According to LDA, Bi3AsSe3 (space group P21/m) has an electron effective mass of 0.21 m₀.
At the HSE06 level, CsRbInBiI6 (space group R3) shows an electron effective mass of 0.26 m₀.
According to vdW-DF3-opt2, Ca3SnSe4 (space group Pm-3m) (remark: doubtful: the gap is so narrow that the bands may be inverted) has an electron effective mass of 0.07 m₀.
According to mBJ, MgAl2S2Se2 (space group P1) has an electron effective mass of 0.38 m₀.
At the mBJ level, gamma-TaNO shows an electron effective mass of 1.36 m₀.
At the vdW-DF-C09 level, an isolated sheet of Mn2GeBr6 (space group C2/m) (layer number N = 1) shows an electron effective mass of 1.49 m₀.
At the PBEsol level, Li2SnS3 (space group Cc) shows an electron effective mass of 0.41 m₀.
At the rev-vdW-DF2 level, Na4In3RhSe8 (space group R-3m) shows an electron effective mass of 0.37 m₀.
At the TASK level, KGeVCl6 (space group P312) (remark: doubtful: the gap is so narrow that the bands may be inverted) shows an electron effective mass of 3.93 m₀.
According to AM05, Na2BaSiSe4 (space group I-42m) has an electron effective mass of 0.23 m₀.
According to PBEsol, Mg3HfTiMnN6 (space group C2) (remark: doubtful: the gap is so narrow that the bands may be inverted) has an electron effective mass of 0.43 m₀.
At the PBEsol level, Mg3Zn2CdS3Se3 (space group Cm) shows an electron effective mass of 0.17 m₀.
At the r2SCAN level, ordered Cd0.25Zn0.75S0.25Te0.75 (space group Amm2) shows an electron effective mass of 0.14 m₀.
According to HSE06+D3, a sheet of WMoS4 (space group Pc) (1 layer) has an electron effective mass of 0.36 m₀.
At the PBEsol level, Li2ReBr6 (space group P-31m) (remark: not the ground state; doubtful) shows an electron effective mass of 1.85 m₀.
According to HSE12s, Li2BaSiSSe3 (space group Cm) has an electron effective mass of 0.39 m₀.
At the r2SCAN level, SnPb5S3Se3 (space group Cm) shows an electron effective mass of 0.16 m₀.
At the TASK level, an isolated sheet of Al2Se5 (space group C2/m) (4 monolayers) (remark: doubtful: the result may have an error that comes from the set-up or the analysis) shows an electron effective mass of 0.34 m₀.
According to EV93, an isolated sheet of RhTeBr (space group P21/m) (4 monolayers) has an electron effective mass of 0.28 m₀.
At the PBEsol+U level, NaLiCuAs (space group Ama2) shows an electron effective mass of 0.37 m₀.
At the MGGAC level, Cs2AlH4F (space group P4/mmm) shows an electron effective mass of 0.56 m₀.
At the r2SCAN level, Fr3Cu2AgSb2 (space group C2/m) shows an electron effective mass of 0.36 m₀.
At the mBJ level, Ag2CdSnTe3Se (space group Cm) shows an electron effective mass of 0.11 m₀.
At the r2SCAN+D3(BJ) level, GeSSe (space group P21/c) shows an electron effective mass of 0.69 m₀.
According to revTPSS, FrCrSe2 (space group R3m) has an electron effective mass of 0.41 m₀.
At the HISS level, Bi2PoSe2 (space group R3m) shows an electron effective mass of 0.13 m₀.
According to HLE17, Rb3K3Cd6As5P (space group P31m) (remark: doubtful: the gap is so narrow that the bands may be inverted) has an electron effective mass of 0.03 m₀.
According to HSE06, ordered Sr3Sn0.5Ge0.5O (space group Imm2) has an electron effective mass of 0.11 m₀.
At the PBEsol level, ordered MgGe0.5Si0.5O3 (space group P21/c) shows an electron effective mass of 0.45 m₀.
According to LDA, an isolated sheet of silicon phosphide (space group R3m) (2 monolayers) has an electron effective mass of 0.25 m₀.
At the r2SCAN+D3(BJ) level, indium sulfide (space group Pbam) shows an electron effective mass of 0.20 m₀.
At the PBEsol+D3 level, BSi2P (space group I-42d) (remark: doubtful: the gap is so narrow that the bands may be inverted) shows an electron effective mass of 0.29 m₀.